Q: What does r2SCAN give for rhombohedral Al$_{5}$NAs$_{4}$ in R3m, #160?
A: The lowest optical phonon at the zone centre (negative if imaginary) is 43.37 cm⁻¹.